Ba3Cr2O8 (space group Cc) was studied in r²SCAN+U shifted to the HSE06 gap, where its refractive index in the long-wavelength limit equals 2.01, its optical permittivity ε$_{opt}$ equals 4.04, its index of refraction n for 589 nm light equals 2.17, its long-wavelength refractive-index anisotropy equals 0.034, its birefringence at 589 nm equals 0.052 and its energy at which direct absorption first reaches 1 per micrometre equals 2.31 eV.
IrSnSr$_2$O$_6$ (space group P2$_1$/c) was studied in r2SCAN, where its elastic tensor component C$_{46}$ equals -1.9 GPa.
AcGeMoO$_6$ (space group P312) was studied in r²SCAN+U shifted to the HSE06 gap, where its theoretical absorption onset relative to the band gap equals 0.25 eV, its energy at which direct absorption first reaches 10 per micrometre equals 3.61 eV, its absorption coefficient at 589 nm from direct transitions equals 0.25 per μm and its theoretical maximum power conversion efficiency of a 0.5 μm thick solar cell from direct absorption equals 12.4 %.
AlZrSc$_2$ (space group I4/mmm) was studied in r2SCAN, where its average volume per atom equals 21.4 Å^3/atom.